DFT results

r2SCAN predicts that tetragonal ordered PbSe0.25Te0.75 in P4/mmm has a lattice constant a of 4.563 Å, a lattice constant c of 12.91 Å, a density of 7.971 g/cm³ and a mean distance to the nearest neighbour of 3.181 Å. r2SCAN gives tetragonal GaAl2N3 in I4/mmm (under biaxial strain of -2.4% in the (001) plane) a lattice constant a of 2.831 Å, a lattice constant c of 12.60 Å, a density of 5.452 g/cm³, a mean distance to the nearest neighbour of 2.002 Å, a shortest distance from Al to its first shell of neighbours of 2.002 Å and a longest distance from Al to its first shell of neighbours of 2.119 Å. r2SCAN gives orthorhombic NbPt in Amm2 (uniaxial [001] strain of +1%) a lattice constant a of 4.657 Å, a lattice constant b of 8.304 Å, a lattice constant c of 5.168 Å, a density of 14.36 g/cm³, a mean distance to the nearest neighbour of 2.718 Å and a shortest distance from Nb to its first shell of neighbours of 2.686 Å. r2SCAN predicts that hexagonal AuRhO2 in P6_3/mmc has a lattice constant a of 3.099 Å, a lattice constant c of 12.25 Å, a density of 10.81 g/cm³ and a mean distance to the nearest neighbour of 2.053 Å. r²SCAN+rVV10 predicts that orthorhombic BN (boron nitride) in Fmm2 (at 0.5 gigapascals) has a lattice constant a of 2.503 Å, a lattice constant b of 6.457 Å, a lattice constant c of 4.327 Å, a density of 2.357 g/cm³, a mean distance to the nearest neighbour of 1.443 Å and a shortest distance from N to its first shell of neighbours of 1.443 Å. In experiments on BN (zinc blende (c-BN), F-43m) at ambient pressure, the density is 3.47 g/cm³. HSE06 gives chalcopyrite copper gallium diselenide a lattice constant a of 5.650 Å, a lattice constant c of 11.11 Å, a density of 5.454 g/cm³, a mean distance to the nearest neighbour of 2.431 Å and a mean distance from Se to its 4 nearest neighbours of 2.433 Å. As measured, it has a = 5.61 Å (298 K) and a density of 5.56 g/cm³ (chalcopyrite). r2SCAN gives cubic Li3Sn in Fm-3m (at 3 gigapascals) a lattice constant a of 6.386 Å, a density of 3.559 g/cm³, a mean distance to the nearest neighbour of 2.765 Å and a mean distance from the Sn site to its 8 nearest neighbours of 2.765 Å. r2SCAN gives rhombohedral La2Ge2Se in R-3m (at 8 gigapascals) a lattice constant a of 4.222 Å, a lattice constant c of 22.98 Å, a density of 7.049 g/cm³, a mean distance to the nearest neighbour of 2.797 Å, a shortest distance from Se to its first shell of neighbours of 3.027 Å and a longest distance from Se to its first shell of neighbours of 3.027 Å. PBEsol predicts that Sn7Ge in I-42m has a lattice constant a of 8.105 Å, a lattice constant c of 6.306 Å, a density of 7.244 g/cm³ and a mean distance to the nearest neighbour of 2.902 Å. r2SCAN gives tetragonal InGa2P2As in I-4m2 (under biaxial strain of +3.6% in the (001) plane) a lattice constant a of 4.148 Å, a lattice constant c of 16.50 Å, a density of 4.575 g/cm³, a mean distance to the nearest neighbour of 2.459 Å, a shortest distance from As to its first shell of neighbours of 2.484 Å and a longest distance from As to its first shell of neighbours of 2.484 Å. PBEsol predicts that monoclinic ZrSiP2 in Pm has a lattice constant a of 3.650 Å, a lattice constant b of 3.621 Å, a lattice constant c of 5.277 Å, a density of 4.594 g/cm³, a mean distance to the nearest neighbour of 2.361 Å and a β of the conventional cell of 110.1 °. r2SCAN gives cubic InNiSn in F-43m a lattice constant a of 6.168 Å, a density of 8.272 g/cm³ and a mean distance to the nearest neighbour of 2.671 Å.